Q: What does r²SCAN give for ordered Sc$_{0.625}$Al$_{0.375}$N (space group P3m1)?
A: The mean atomic volume is 12.2 Å3/atom.

Task: estimate the r²SCAN result for Ta$_3$Re$_7$ (space group P3m1).
Answer: mean atomic volume 15.8 Å3/atom

Q: What does PBE give for ordered PbTe$_{0.5}$S$_{0.5}$ (space group R$\bar{3}$m) (+3% isotropic strain within the (0001) plane)?
A: The mean atomic volume is 31.8 Å3/atom.

Q: What does PET-OMat-S (machine-learned potential) give for Ir$_2$Cu (space group Fm$\bar{3}$m) (at 20 GPa)?
A: The mean atomic volume is 14.2 Å3/atom.